BaTa2V2O11 (R-3m), O vacancy, site 9d at 0.5 0 0.5, in the growth that favours it most
functional: r²SCAN with HSE06 band edges
remark: further charges may be stable; By its imaginary polar vibration the perfect crystal would distort at 0 K, and these numbers are for the undistorted form
formation energy with Fermi level in mid gap: 0.00 eV

CuP10 (P-1, #2), V_Cu, Wyckoff 2i, x = 0.23, y = 0.12, z = 0.47, growth conditions giving the defect its lowest formation energy
functional: r²SCAN+rVV10 with HSE06 band edges
remark: further charges may be stable
formation energy with Fermi level in mid gap: 0.64 eV

Sr3MoO6 (01-12) (R-3, #148), top layer Sr, then 2 O and Sr, from the bulk band edges
functional: DFT-r2SCAN
electron affinity: 1.49 eV

4H-silicon carbide, P_Si, lattice site 2a (0 0 0), growth environment most favourable for its incorporation
functional: r²SCAN with HSE06 band edges
remark: further charges may be stable
formation energy with Fermi level at valence band top (charge +1): -1.39 eV
formation energy with Fermi level at valence band top (charge 0): 1.71 eV